When gaseous SiCl2(NMe2) (name: dichloro(dimethylamido)silicon) is calculated with binary-encounter-Bethe (BEB) theory on Hartree-Fock orbitals with an ωB97M-V threshold (remark: not checked against measurements), the k_iz (Maxwellian, T_e = 2 eV) is 4.8e-16 m³/s, the k_iz (Maxwellian, T_e = 3 eV) is 3.4e-15 m³/s, the k_iz (Maxwellian, T_e = 5 eV) is 2.1e-14 m³/s and the k_iz (Maxwellian, T_e = 10 eV) is 1.1e-13 m³/s. When gaseous CoCp(CO)2 (name: dicarbonyl(cyclopentadienyl)cobalt) is calculated with binary-encounter-Bethe (BEB) theory on Hartree-Fock orbitals with an ωB97M-V threshold (remark: not checked against measurements; its ionization threshold is unsure; Hartree-Fock's electronic state may differ from DFT's), the k_iz (Maxwellian, T_e = 2 eV) is 6.7e-16 m³/s, the k_iz (Maxwellian, T_e = 3 eV) is 3.9e-15 m³/s, the k_iz (Maxwellian, T_e = 5 eV) is 2.1e-14 m³/s and the k_iz (Maxwellian, T_e = 10 eV) is 1.1e-13 m³/s. We ran binary-encounter-Bethe (BEB) theory on Hartree-Fock orbitals with an ωB97M-V threshold on gaseous SiPh (name: phenylsilicon) (remark: not checked against measurements) and found that its k_iz (Maxwellian, T_e = 2 eV) is 1.5e-15 m³/s, its k_iz (Maxwellian, T_e = 3 eV) is 7.4e-15 m³/s, its k_iz (Maxwellian, T_e = 5 eV) is 3.3e-14 m³/s and its k_iz (Maxwellian, T_e = 10 eV) is 1.4e-13 m³/s. When gaseous W(CO)4(NCMe) (name: (acetonitrile)tetracarbonyltungsten) is calculated with binary-encounter-Bethe (BEB) theory on Hartree-Fock orbitals with an ωB97M-V threshold (remark: not checked against measurements; its ionization threshold is unsure; Hartree-Fock's electronic state may differ from DFT's), the k_iz (Maxwellian, T_e = 2 eV) is 2e-15 m³/s, the k_iz (Maxwellian, T_e = 3 eV) is 9.3e-15 m³/s, the k_iz (Maxwellian, T_e = 5 eV) is 4e-14 m³/s and the k_iz (Maxwellian, T_e = 10 eV) is 1.7e-13 m³/s. We ran binary-encounter-Bethe (BEB) theory on Hartree-Fock orbitals with an ωB97M-V threshold on gaseous SiOBr (name: bromooxosilicon) (remark: not checked against measurements) and found that its k_iz (Maxwellian, T_e = 2 eV) is 1.5e-16 m³/s, its k_iz (Maxwellian, T_e = 3 eV) is 1.4e-15 m³/s, its k_iz (Maxwellian, T_e = 5 eV) is 9.8e-15 m³/s and its k_iz (Maxwellian, T_e = 10 eV) is 5.3e-14 m³/s. When gaseous C2N2 (name: cyanogen) is calculated with binary-encounter-Bethe (BEB) theory on Hartree-Fock orbitals with an ωB97M-V threshold (remark: not checked against measurements), the k_iz (Maxwellian, T_e = 2 eV) is 3e-17 m³/s, the k_iz (Maxwellian, T_e = 3 eV) is 4.2e-16 m³/s, the k_iz (Maxwellian, T_e = 5 eV) is 4.1e-15 m³/s and the k_iz (Maxwellian, T_e = 10 eV) is 2.8e-14 m³/s. We ran binary-encounter-Bethe (BEB) theory on Hartree-Fock orbitals with an ωB97M-V threshold on gaseous WF6(NHMe2) (name: (dimethylamine)hexafluorotungsten) (remark: not checked against measurements; Hartree-Fock's electronic state may differ from DFT's) and found that its k_iz (Maxwellian, T_e = 2 eV) is 4.8e-17 m³/s, its k_iz (Maxwellian, T_e = 3 eV) is 6.9e-16 m³/s, its k_iz (Maxwellian, T_e = 5 eV) is 7.7e-15 m³/s and its k_iz (Maxwellian, T_e = 10 eV) is 6.3e-14 m³/s. We ran binary-encounter-Bethe (BEB) theory on Hartree-Fock orbitals with an ωB97M-V threshold on gaseous TaI (name: tantalum monoiodide) (remark: not checked against measurements; Hartree-Fock's electronic state may differ from DFT's; a ground state's spin is unsure) and found that its k_iz (Maxwellian, T_e = 2 eV) is 1.3e-15 m³/s, its k_iz (Maxwellian, T_e = 3 eV) is 7.2e-15 m³/s, its k_iz (Maxwellian, T_e = 5 eV) is 3.3e-14 m³/s and its k_iz (Maxwellian, T_e = 10 eV) is 1.2e-13 m³/s. We ran binary-encounter-Bethe (BEB) theory on Hartree-Fock orbitals with an ωB97M-V threshold on gaseous IrHCl (name: chlorohydridoiridium) (remark: not checked against measurements; Hartree-Fock's electronic state may differ from DFT's) and found that its k_iz (Maxwellian, T_e = 2 eV) is 3.2e-16 m³/s, its k_iz (Maxwellian, T_e = 3 eV) is 2.5e-15 m³/s, its k_iz (Maxwellian, T_e = 5 eV) is 1.5e-14 m³/s and its k_iz (Maxwellian, T_e = 10 eV) is 7.5e-14 m³/s. We ran binary-encounter-Bethe (BEB) theory on Hartree-Fock orbitals with an ωB97M-V threshold on gaseous AlCl(NiPr2) (name: chloro(diisopropylamido)aluminium) (remark: not checked against measurements) and found that its k_iz (Maxwellian, T_e = 2 eV) is 7.4e-16 m³/s, its k_iz (Maxwellian, T_e = 3 eV) is 5.1e-15 m³/s, its k_iz (Maxwellian, T_e = 5 eV) is 3.1e-14 m³/s and its k_iz (Maxwellian, T_e = 10 eV) is 1.6e-13 m³/s. We ran binary-encounter-Bethe (BEB) theory on Hartree-Fock orbitals with an ωB97M-V threshold on gaseous InCl3(NH3) (name: amminetrichloroindium) (remark: not checked against measurements) and found that its k_iz (Maxwellian, T_e = 2 eV) is 3.1e-16 m³/s, its k_iz (Maxwellian, T_e = 3 eV) is 3e-15 m³/s, its k_iz (Maxwellian, T_e = 5 eV) is 2.1e-14 m³/s and its k_iz (Maxwellian, T_e = 10 eV) is 1.1e-13 m³/s. We ran binary-encounter-Bethe (BEB) theory on Hartree-Fock orbitals with an ωB97M-V threshold on gaseous CrI2 (name: chromium diiodide) (remark: not checked against measurements; its ionization threshold is unsure; Hartree-Fock's electronic state may differ from DFT's) and found that its k_iz (Maxwellian, T_e = 2 eV) is 7.5e-16 m³/s, its k_iz (Maxwellian, T_e = 3 eV) is 5.4e-15 m³/s, its k_iz (Maxwellian, T_e = 5 eV) is 3e-14 m³/s and its k_iz (Maxwellian, T_e = 10 eV) is 1.3e-13 m³/s. When gaseous Zr(vinyl)(OMe)3 (name: trimethoxo(vinyl)zirconium) is calculated with binary-encounter-Bethe (BEB) theory on Hartree-Fock orbitals with an ωB97M-V threshold (remark: not checked against measurements; Hartree-Fock's electronic state may differ from DFT's), the k_iz (Maxwellian, T_e = 2 eV) is 4.9e-16 m³/s, the k_iz (Maxwellian, T_e = 3 eV) is 3.9e-15 m³/s, the k_iz (Maxwellian, T_e = 5 eV) is 2.6e-14 m³/s and the k_iz (Maxwellian, T_e = 10 eV) is 1.4e-13 m³/s. We ran binary-encounter-Bethe (BEB) theory on Hartree-Fock orbitals with an ωB97M-V threshold on gaseous ZrCl3(NHMe) (name: trichloro(methylamido)zirconium) (remark: not checked against measurements; Hartree-Fock's electronic state may differ from DFT's) and found that its k_iz (Maxwellian, T_e = 2 eV) is 2.8e-16 m³/s, its k_iz (Maxwellian, T_e = 3 eV) is 2.8e-15 m³/s, its k_iz (Maxwellian, T_e = 5 eV) is 2.1e-14 m³/s and its k_iz (Maxwellian, T_e = 10 eV) is 1.2e-13 m³/s. We ran binary-encounter-Bethe (BEB) theory on Hartree-Fock orbitals with an ωB97M-V threshold on gaseous HfMe(NMe2)2 (name: bis(dimethylamido)(methyl)hafnium) (remark: not checked against measurements; Hartree-Fock's electronic state may differ from DFT's) and found that its k_iz (Maxwellian, T_e = 2 eV) is 1.9e-15 m³/s, its k_iz (Maxwellian, T_e = 3 eV) is 8.9e-15 m³/s, its k_iz (Maxwellian, T_e = 5 eV) is 4.1e-14 m³/s and its k_iz (Maxwellian, T_e = 10 eV) is 1.8e-13 m³/s. When gaseous InMe(acac) (name: (acetylacetonato)(methyl)indium) is calculated with binary-encounter-Bethe (BEB) theory on Hartree-Fock orbitals with an ωB97M-V threshold (remark: not checked against measurements), the k_iz (Maxwellian, T_e = 2 eV) is 8.9e-16 m³/s, the k_iz (Maxwellian, T_e = 3 eV) is 5.1e-15 m³/s, the k_iz (Maxwellian, T_e = 5 eV) is 2.8e-14 m³/s and the k_iz (Maxwellian, T_e = 10 eV) is 1.4e-13 m³/s. We ran binary-encounter-Bethe (BEB) theory on Hartree-Fock orbitals with an ωB97M-V threshold on gaseous ZrH(NHMe)3 (name: hydridotris(methylamido)zirconium) (remark: not checked against measurements; Hartree-Fock's electronic state may differ from DFT's) and found that its k_iz (Maxwellian, T_e = 2 eV) is 6.7e-16 m³/s, its k_iz (Maxwellian, T_e = 3 eV) is 4.8e-15 m³/s, its k_iz (Maxwellian, T_e = 5 eV) is 2.9e-14 m³/s and its k_iz (Maxwellian, T_e = 10 eV) is 1.4e-13 m³/s. We ran binary-encounter-Bethe (BEB) theory on Hartree-Fock orbitals with an ωB97M-V threshold on gaseous ZnCl2(OMe2) (name: dichloro(dimethyl ether)zinc) (remark: not checked against measurements) and found that its k_iz (Maxwellian, T_e = 2 eV) is 2.8e-16 m³/s, its k_iz (Maxwellian, T_e = 3 eV) is 2.6e-15 m³/s, its k_iz (Maxwellian, T_e = 5 eV) is 1.9e-14 m³/s and its k_iz (Maxwellian, T_e = 10 eV) is 1e-13 m³/s. We ran binary-encounter-Bethe (BEB) theory on Hartree-Fock orbitals with an ωB97M-V threshold on gaseous GeHI (name: iodogermylene) (remark: not checked against measurements) and found that its k_iz (Maxwellian, T_e = 2 eV) is 6.4e-16 m³/s, its k_iz (Maxwellian, T_e = 3 eV) is 4.3e-15 m³/s, its k_iz (Maxwellian, T_e = 5 eV) is 2.3e-14 m³/s and its k_iz (Maxwellian, T_e = 10 eV) is 9.4e-14 m³/s. We ran binary-encounter-Bethe (BEB) theory on Hartree-Fock orbitals with an ωB97M-V threshold on gaseous InCl2(AsH3) (name: (arsine)dichloroindium) (remark: not checked against measurements) and found that its k_iz (Maxwellian, T_e = 2 eV) is 5.1e-16 m³/s, its k_iz (Maxwellian, T_e = 3 eV) is 3.8e-15 m³/s, its k_iz (Maxwellian, T_e = 5 eV) is 2.3e-14 m³/s and its k_iz (Maxwellian, T_e = 10 eV) is 1.1e-13 m³/s. When gaseous SiH(NCO) (name: hydrido(isocyanato)silicon) is calculated with binary-encounter-Bethe (BEB) theory on Hartree-Fock orbitals with an ωB97M-V threshold (remark: not checked against measurements), the k_iz (Maxwellian, T_e = 2 eV) is 3e-16 m³/s, the k_iz (Maxwellian, T_e = 3 eV) is 2e-15 m³/s, the k_iz (Maxwellian, T_e = 5 eV) is 1.2e-14 m³/s and the k_iz (Maxwellian, T_e = 10 eV) is 5.5e-14 m³/s. We ran binary-encounter-Bethe (BEB) theory on Hartree-Fock orbitals with an ωB97M-V threshold on gaseous Ni(CO)3(SMe2) (name: tricarbonyl(dimethyl sulfide)nickel) (remark: not checked against measurements; its ionization threshold is unsure; Hartree-Fock's electronic state may differ from DFT's) and found that its k_iz (Maxwellian, T_e = 2 eV) is 4.4e-16 m³/s, its k_iz (Maxwellian, T_e = 3 eV) is 2.9e-15 m³/s, its k_iz (Maxwellian, T_e = 5 eV) is 1.8e-14 m³/s and its k_iz (Maxwellian, T_e = 10 eV) is 1e-13 m³/s. We ran binary-encounter-Bethe (BEB) theory on Hartree-Fock orbitals with an ωB97M-V threshold on gaseous tBuI (name: tert-butyl iodide) (remark: not checked against measurements) and found that its k_iz (Maxwellian, T_e = 2 eV) is 7.9e-16 m³/s, its k_iz (Maxwellian, T_e = 3 eV) is 5.2e-15 m³/s, its k_iz (Maxwellian, T_e = 5 eV) is 2.8e-14 m³/s and its k_iz (Maxwellian, T_e = 10 eV) is 1.3e-13 m³/s. We ran binary-encounter-Bethe (BEB) theory on Hartree-Fock orbitals with an ωB97M-V threshold on gaseous Ir(CO)2(NO) (name: dicarbonyl(nitrosyl)iridium) (remark: not checked against measurements; Hartree-Fock's electronic state may differ from DFT's) and found that its k_iz (Maxwellian, T_e = 2 eV) is 3.8e-16 m³/s, its k_iz (Maxwellian, T_e = 3 eV) is 2.7e-15 m³/s, its k_iz (Maxwellian, T_e = 5 eV) is 1.6e-14 m³/s and its k_iz (Maxwellian, T_e = 10 eV) is 8.3e-14 m³/s.